r²SCAN+U+rVV10 predicts that orthorhombic potassium manganese trichloride (space group Pnma, no. 62) has a V/N of 24.3 Å³/atom.
HSEsol gives tetragonal Cs₂PdI₂Cl₄ (space group I4/mmm, no. 139) a computed Eg^dir of 1.93 eV, a computed energy gap including spin-orbit interaction of 1.50 eV, a crystal density of 4.39 g/cm3 and an energy above the lowest-energy combination of other phases of 3 meV/atom.
r2SCAN meta-GGA predicts that tetragonal CoGa₂Te₄ (space group I4̄, no. 82) has a formation energy per atom of -0.31 eV/atom.
DFT (PBE) gives rhombohedral Na₃(SO₄)Br (space group R3m, no. 160) a formation energy per atom of -1.70 eV/atom.
DFT (PBE) predicts that tetragonal Rb₄Pb₄Sn₅ (space group I4, no. 79) has a V/N of 45.5 Å³/atom.
r²SCAN+rVV10 gives orthorhombic silver(I) nitrite (space group Imm2, no. 44) a magnetic moment of 0.00 μ_B/atom.
r2SCAN meta-GGA gives Sr3FeRu2O9 (space group P4/mmm) a crystal density of 6.09 g/cm3, an energy above the lowest-energy combination of other phases of 29 meV/atom, an atomization energy per atom of 5.35 eV/atom and a DOS at EF of 0.15 per eV per atom.
HSE06 hybrid DFT predicts that rhombohedral Ra₂BiPaO₆ (space group R3̄, no. 148) has a formation energy per atom of -2.74 eV/atom.
HSE06 with spin-orbit coupling predicts that trigonal NaNpGeO₆ (space group P312, no. 149) has a HSE06 direct–fundamental gap difference including SOC of 0.02 eV and a HSE06 energy gap without minus with spin-orbit interaction of 0.26 eV.
DFT (PBE) predicts that tetragonal NaCoAs (space group P4/nmm, no. 129) has a computed VBM–CBM gap of 0.00 eV.
r2SCAN meta-GGA gives tetragonal chlorine(V) fluoride (space group P4/n, no. 85) a computed VBM–CBM gap of 4.09 eV.
PBE+U predicts that tetragonal manganous chloride (space group I4̄2d, no. 122) has a computed VBM–CBM gap of 4.57 eV.
r2SCAN meta-GGA predicts that hexagonal Zr₂Fe₃Be (space group P6₃/mmc, no. 194) has a largest atomic magnetic moment of 2.32 μB, a μ_0M_s of 0.00 T, a Fermi-level spin polarization magnitude of 0.0 % and a FM stabilisation energy against the most favourable competing order of -76 meV per magnetic atom.
r²SCAN0 gives trigonal sodium hexafluorozirconate(IV) (space group P3̄1m, no. 162) a formation energy per atom of -3.72 eV/atom.
r2SCAN meta-GGA predicts that monoclinic Ca₅(BO₃)₃F (space group Cm, no. 8) has a formation energy per atom of -3.23 eV/atom.
r2SCAN meta-GGA predicts that hexagonal NaBeAs (space group P6₃/mmc, no. 194) has a bulk modulus B of 48 GPa.